In3Te4 [R-3m] was studied in r²SCAN+rVV10, where its bulk modulus B_0 equals 34 GPa.
Mg3Si4O10(OH)2 [P-1] was studied in r²SCAN+rVV10, where its magnetic moment equals 0.00 μB per atom.
Within r²SCAN, Zr3GeN2(10-12) surface [P63/mmc] is found to have a specific surface energy of 1.66 J m-2.
Within r²SCAN, Zr5Sb3N [P63/mcm] is found to have a bulk modulus B_0 of 129 GPa.